Calculated properties

| crystal | space group | method | unscreened plasma frequency [eV] | √⟨v_F²⟩ [×10⁵ m/s] | interconnect figure of merit ρλ [×10⁻¹⁶ Ω m²] | plasma frequency along the direction where it is lowest [eV] | ωp,max [eV] | ρλ along the most favorable axis [×10⁻¹⁶ Ω m²] |
|---|---|---|---|---|---|---|---|---|
| Pd3PtCu2 | Cmmm | r²SCAN | 5.25 | 3.72 | 8.19 | 4.73 | 5.63 | 7.85 |
| LaPd4Se2 | P42/mnm | r²SCAN | 2.52 | 2.95 | 24.6 | 1.76 | 3.58 | 13.3 |
| Rh2GaP | #14 | r²SCAN | 3.67 | 4.72 | 18.3 | 2.59 | 5.07 | 10.3 |
| Sc6Sn2BiTe3 | #12 | r2SCAN+rVV10 | 2.98 | 5.85 | 33.0 | 2.83 | 3.09 | 30.5 |